monoclinic Na3CrBO7P [P2_1/m] by r2SCAN+U shifted to the HSE06 gap → refractive index at 589 nm (along b) 1.61, refractive index at 589 nm (nearly perpendicular to the bc plane) 1.63, refractive index at 589 nm (at 7° from c) 1.71
BaBiSbO6 [P-31c] by r2SCAN shifted to the HSE06 gap → refractive index at 589 nm (across c) 1.98, refractive index at 589 nm (along c) 1.90
rhombohedral Ga3CoLi3O8 [R-3m] by r2SCAN+U shifted to the HSE06 gap → refractive index at 589 nm (across c) 2.17, refractive index at 589 nm (along c) 1.98
monoclinic Zr2MgRb2Se6 [C2/m] by r2SCAN+rVV10 shifted to the HSE06 gap → refractive index at 589 nm (perpendicular to the ab plane) 2.53, refractive index at 589 nm (along a) 3.08, refractive index at 589 nm (along b) 3.11
monoclinic Bi3TlLi2S6 [C2/m] by r2SCAN shifted to the HSE06 gap with spin–orbit coupling → refractive index at 589 nm (at 38° from a) 3.59, refractive index at 589 nm (at 50° from c) 4.12, refractive index at 589 nm (along b) 4.15
monoclinic CaSiO3 (monocalcium silicate) [P2_1/c] by r2SCAN shifted to the HSE06 gap → refractive index at 589 nm (at 37° from a) 1.68, refractive index at 589 nm (along b) 1.69, refractive index at 589 nm (at 11° from c) 1.69; vs measured: CaSiO3 (pseudowollastonite (α)): refractive index = 1.61 (at 589 nm, in the basal plane)
CdCo2F6 [P-31m] by r2SCAN+U shifted to the HSE06 gap → refractive index at 589 nm (across c) 1.57, refractive index at 589 nm (along c) 1.54
monoclinic Cu2CsAtCl2 [P2_1/m] by r2SCAN shifted to the HSE06 gap with spin–orbit coupling → refractive index at 589 nm (at 38° from c) 2.03, refractive index at 589 nm (along b) 2.09, refractive index at 589 nm (at 16° from a) 2.19
monoclinic ZrAgCsSe2S [P2_1/m] by r2SCAN+rVV10 shifted to the HSE06 gap → refractive index at 589 nm (at 24° from a) 2.66, refractive index at 589 nm (at 47° from c) 3.00, refractive index at 589 nm (along b) 3.28
Ag2PbSnF8 [P2/m] by r2SCAN shifted to the HSE06 gap → refractive index at 589 nm (at 31° from c) 1.67, refractive index at 589 nm (along b) 1.68, refractive index at 589 nm (at 39° from a) 1.70
trigonal RbNaB2H8 [P3m1] by r2SCAN shifted to the HSE06 gap → refractive index at 589 nm (across c) 1.52, refractive index at 589 nm (along c) 1.51
trigonal TcKCsF6 [P-31c] by r2SCAN shifted to the HSE06 gap → refractive index at 589 nm (across c) 1.45, refractive index at 589 nm (along c) 1.44